crystal, symmetry, system, method, result
tetragonal AlCo₂Ta₂, "P4/mbm, tetragonal", -1.5% biaxial strain parallel to (001), MS-B86bl, mean density of states in a window of roughly ±0.2 eV centred on EF 0.600 states/eV per atom; average in-plane stress (σxx + σyy)/2 (tensile > 0) -3.653 GPa
trigonal Hg₂MgTe₃, "P-3m1, trigonal", -, PBEsol+D3(BJ), calculated bandgap 0.0 eV